Computed values

gas-phase formation of WO2(SiCl3)Cl and SiCl4 from WO2Cl2 and Si2Cl6 by silylation | transition-state theory with Eckart tunneling on PW6B95-D3(BJ)//ωB97X-D3(BJ) (remark: not checked against measurements) | decadic logarithm of the reaction rate constant in cm³ per molecule per second at 100 °C in the high-pressure limit: -45.7 | decadic logarithm of the reaction rate constant in cm³ per molecule per second at 200 °C in the high-pressure limit: -39.4 | decadic logarithm of the reaction rate constant in cm³ per molecule per second at 300 °C in the high-pressure limit: -35.3 | decadic logarithm of the reaction rate constant in cm³ per molecule per second at 400 °C in the high-pressure limit: -32.3
gas-phase oxidative addition of CH3OH to Co(CH2CHCH2)(CO)2 to form CoH(CH2CHCH2)(CH3O)(CO)2 | transition-state theory with Eckart tunneling on PBE0-D3(BJ)//ωB97X-D3(BJ) (remark: the same calculation in ωB97M-V missed its lab check on rates; may be far slower at low pressure) | decadic logarithm of the reaction rate constant in cm³ per molecule per second at 100 °C in the high-pressure limit: -34.1 | decadic logarithm of the reaction rate constant in cm³ per molecule per second at 200 °C in the high-pressure limit: -30.1 | decadic logarithm of the reaction rate constant in cm³ per molecule per second at 300 °C in the high-pressure limit: -27.4 | decadic logarithm of the reaction rate constant in cm³ per molecule per second at 400 °C in the high-pressure limit: -25.4
protonolysis reaction RhF6 + CH3C(O)OH → Rh(CH3C(O)O)F5 + HF in the gas phase | transition-state theory with Eckart tunneling on PW6B95-D3(BJ)//ωB97X-D3(BJ) (remark: the same calculation in ωB97M-V missed its lab check on rates; overstated, as the saddle lies below the reactants) | decadic logarithm of the reaction rate constant in cm³ per molecule per second at 100 °C in the high-pressure limit: -11.1 | decadic logarithm of the reaction rate constant in cm³ per molecule per second at 200 °C in the high-pressure limit: -11.4 | decadic logarithm of the reaction rate constant in cm³ per molecule per second at 300 °C in the high-pressure limit: -11.5 | decadic logarithm of the reaction rate constant in cm³ per molecule per second at 400 °C in the high-pressure limit: -11.6
gas-phase oxidative addition Rh(C2H4)2(acac) + CH3CH2I → Rh(C2H4)2(C2H5)(acac)I, acac: acetylacetonate | transition-state theory with Eckart tunneling on PBE0-D3(BJ)//ωB97X-D3(BJ) (remark: the same calculation in ωB97M-V missed its lab check on rates; may be far slower at low pressure; backside and radical paths weren't searched) | decadic logarithm of the reaction rate constant in cm³ per molecule per second at 100 °C in the high-pressure limit: -34.7 | decadic logarithm of the reaction rate constant in cm³ per molecule per second at 200 °C in the high-pressure limit: -30.6 | decadic logarithm of the reaction rate constant in cm³ per molecule per second at 300 °C in the high-pressure limit: -27.9 | decadic logarithm of the reaction rate constant in cm³ per molecule per second at 400 °C in the high-pressure limit: -25.9
the gas-phase protolysis Sn(CH3)4 + PH3 → Sn(CH3)3(PH2) + CH4 | transition-state theory with Eckart tunneling on r2SCAN-D4//ωB97X-D3(BJ) (remark: the same calculation in ωB97M-V missed its lab check on rates) | decadic logarithm of the reaction rate constant in cm³ per molecule per second at 100 °C in the high-pressure limit: -41.1 | decadic logarithm of the reaction rate constant in cm³ per molecule per second at 200 °C in the high-pressure limit: -35.2 | decadic logarithm of the reaction rate constant in cm³ per molecule per second at 300 °C in the high-pressure limit: -31.3 | decadic logarithm of the reaction rate constant in cm³ per molecule per second at 400 °C in the high-pressure limit: -28.4
gas-phase oxidative addition of CH3OH to Rh(Me-amd)(CO)2 to give RhH(Me-amd)(CH3O)(CO)2, Me-amd: N,N'-dimethylacetamidinate | transition-state theory with Eckart tunneling on r2SCAN-D4//ωB97X-D3(BJ) (remark: the same calculation in ωB97M-V missed its lab check on rates; may be far slower at low pressure) | decadic logarithm of the reaction rate constant in cm³ per molecule per second at 100 °C in the high-pressure limit: -34.1 | decadic logarithm of the reaction rate constant in cm³ per molecule per second at 200 °C in the high-pressure limit: -30.0 | decadic logarithm of the reaction rate constant in cm³ per molecule per second at 300 °C in the high-pressure limit: -27.3 | decadic logarithm of the reaction rate constant in cm³ per molecule per second at 400 °C in the high-pressure limit: -25.4
gas-phase ligand exchange Ti(CH3)2Cp2 + Zn(C2H5)2 → Ti(C2H5)(CH3)Cp2 + Zn(C2H5)(CH3) | transition-state theory with Eckart tunneling on ωB97M-V//ωB97X-D3(BJ) (remark: not checked against measurements) | decadic logarithm of the reaction rate constant in cm³ per molecule per second at 100 °C in the high-pressure limit: -31.1 | decadic logarithm of the reaction rate constant in cm³ per molecule per second at 200 °C in the high-pressure limit: -28.2 | decadic logarithm of the reaction rate constant in cm³ per molecule per second at 300 °C in the high-pressure limit: -26.2 | decadic logarithm of the reaction rate constant in cm³ per molecule per second at 400 °C in the high-pressure limit: -24.9
gas-phase oxidative addition of H2O to Pt(CH3)2(CO) to form PtH(CH3)2(OH)(CO) | transition-state theory with Eckart tunneling on PW6B95-D3(BJ)//ωB97X-D3(BJ) (remark: the same calculation in ωB97M-V missed its lab check on rates; may be far slower at low pressure) | decadic logarithm of the reaction rate constant in cm³ per molecule per second at 100 °C in the high-pressure limit: -30.1 | decadic logarithm of the reaction rate constant in cm³ per molecule per second at 200 °C in the high-pressure limit: -26.6 | decadic logarithm of the reaction rate constant in cm³ per molecule per second at 300 °C in the high-pressure limit: -24.2 | decadic logarithm of the reaction rate constant in cm³ per molecule per second at 400 °C in the high-pressure limit: -22.6